Simulation summary

## Be$_4$PtRh in F222
r2SCAN, harmonic results
lowest optical phonon at Γ (negative if imaginary) by r2SCAN: 147 cm⁻¹
highest phonon at Γ without the LO shift by r2SCAN: 554 cm⁻¹
lowest phonon among the waves that double the cell (negative if imaginary) by r2SCAN: 94 cm⁻¹
most imaginary phonon (negative, or 0 if there is none) by r2SCAN: 0 cm⁻¹
top of the phonon spectrum by r2SCAN: 576 cm⁻¹
mean phonon frequency by r2SCAN: 338 cm⁻¹

## YBiHf2O8 in P-1
r2SCAN, harmonic results
lowest optical phonon at Γ (negative if imaginary) by r2SCAN: 61 cm⁻¹
highest phonon at Γ without the LO shift by r2SCAN: 757 cm⁻¹
lowest phonon among the waves that double the cell (negative if imaginary) by r2SCAN: 41 cm⁻¹
most imaginary phonon (negative, or 0 if there is none) by r2SCAN: 0 cm⁻¹
top of the phonon spectrum by r2SCAN: 765 cm⁻¹
mean phonon frequency by r2SCAN: 341 cm⁻¹

## Ta$_6$LiC$_6$F$_2$ in P-4m2
r2SCAN, harmonic results
lowest optical phonon at Γ (negative if imaginary) by r2SCAN: 49 cm⁻¹
highest phonon at Γ without the LO shift by r2SCAN: 637 cm⁻¹
lowest phonon among the waves that double the cell (negative if imaginary) by r2SCAN: 15 cm⁻¹
most imaginary phonon (negative, or 0 if there is none) by r2SCAN: 0 cm⁻¹
top of the phonon spectrum by r2SCAN: 733 cm⁻¹
mean phonon frequency by r2SCAN: 366 cm⁻¹

## SnZr$_4$In$_3$Te$_4$ in P-42m
r2SCAN, harmonic results
lowest optical phonon at Γ (negative if imaginary) by r2SCAN: 57 cm⁻¹
highest phonon at Γ without the LO shift by r2SCAN: 207 cm⁻¹
lowest phonon among the waves that double the cell (negative if imaginary) by r2SCAN: 43 cm⁻¹
most imaginary phonon (negative, or 0 if there is none) by r2SCAN: 0 cm⁻¹
top of the phonon spectrum by r2SCAN: 207 cm⁻¹
mean phonon frequency by r2SCAN: 129 cm⁻¹